diamond cubic Si (Fd-3m), Rh on Si's site, charge 0, spin 1/2, about C3v symmetry, nucleus: Si with 1 Rh at 2.30 Å and 3 Si at 2.35 to 2.39 Å, 3.9 Å from the atom with the most spin, mean of 3 alike by r²SCAN on HSE06 geometries (remark: sensitive to the k-mesh) => site spin magnetisation (Voronoi-cell integration) 0.039 electrons
monoclinic hafnium(IV) oxide (P21/c, no. 14), N_O-Al_Hf, charge +1, spin 1/2, on the O site with 3 Hf at a mean 2.08 Å, about C1 symmetry, nucleus: Hf with 6 O at 2.06 to 2.24 Å and 1 N at 2.14 Å, 2.14 Å from the atom with the most spin by DD-PBE0 on HSE06 geometries (remark: this charge is never the stable one) => site spin magnetisation (Voronoi-cell integration) -0.009 electrons
β-trisilicon tetranitride, C_Si-Al_Si, charge 0, spin 1/2, about C1 symmetry, nucleus: Si with 4 N at 1.71 to 1.75 Å, 3.32 Å from the atom with the most spin by r²SCAN on HSE06 geometries => site spin magnetisation (Voronoi-cell integration) 0.002 electrons
4H-carborundum, H_i-P_C, 4H polytype, charge +1, spin 1/2, on the hexagonal site of C, about Cs symmetry, nucleus: Si with 3 C at 1.85 Å and 1 P at 2.15 Å, 2.48 Å from the atom with the most spin, mean of 2 alike by HSE06 hybrid DFT (remark: this charge is never the stable one) => site spin magnetisation (Voronoi-cell integration) 0.015 electrons, net s-electron spin within the atom's projector augmented-wave sphere 0.003 electrons, Np↑ − Np↓ in the atom's PAW sphere 0.007 electrons
zinc-blende SiGe (F-43m, no. 216), V_Si-B_Si, an ordered alloy, charge 0, spin 1/2, about Cs symmetry, nucleus: Ge with 3 Si at 2.40 to 2.41 Å, with the most spin by r²SCAN on HSE06 geometries => site spin magnetisation (Voronoi-cell integration) 0.384 electrons
alpha-quartz SiO2 (P3221), Cu on Si's site, charge 0, spin 3/2, about C2 symmetry, nucleus: Si with 4 O at 1.61 to 1.63 Å, 3.11 Å from the atom with the most spin, mean of 2 alike, the lower in isotropic coupling's size of 2 such by DD-PBE0 on HSE06 geometries => site spin magnetisation (Voronoi-cell integration) 0.006 electrons
tetragonal rutile tin(IV) oxide, V_O, charge +1, spin 1/2, about C2v symmetry, nucleus: Sn with 6 O at 2.05 to 2.09 Å, 3.7 Å from the atom with the most spin, mean of 4 alike by PBEsol on HSE06 geometries => site spin magnetisation (Voronoi-cell integration) 0.006 electrons